{"compound": "LiPd₂Bi", "space_group": "Fm3̄m, No. 225", "system": "(331) surface", "method": "r2SCAN", "work function [eV]": 3.79}
{"compound": "BaZrPt₂", "space_group": "Pmmn, No. 59", "system": "(001) surface", "method": "r²SCAN+rVV10", "work function [eV]": 2.27}